| Crystal | Symmetry | Theory | Result |
|---|---|---|---|
| Fe5Al4Ge | P4/mmm, No. 123 | GGA-PBEsol | elastic constant C13 141.8 GPa; elastic constant C33 297.9 GPa; elastic constant C44 143.0 GPa; largest spin moment on one atom 0.785 μB; Poisson's ratio (Hill average) 0.259; longitudinal speed of sound in a polycrystal 7.218 km/s |
| WRu2Zn | P4/mmm, No. 123 | GGA-PBEsol | elastic constant C13 196.8 GPa; elastic constant C33 341.7 GPa; elastic constant C44 120.5 GPa; Poisson's ratio (Hill average) 0.337; longitudinal speed of sound in a polycrystal 5.319 km/s; transverse speed of sound in a polycrystal 2.638 km/s |
| InAl4N4As | I-4, No. 82 | GGA-PBEsol | elastic constant C13 119.7 GPa; elastic constant C33 227.7 GPa; elastic constant C44 112.5 GPa; Poisson's ratio (Hill average) 0.282; Vickers hardness (empirical estimate) 11.51 GPa; longitudinal speed of sound in a polycrystal 7.529 km/s |
| Ca6SO2I6 | P-31m, No. 162 | vdW-DF-cx | elastic constant C13 11.38 GPa; elastic constant C33 43.50 GPa; elastic constant C44 11.24 GPa; Poisson's ratio (Hill average) 0.273 |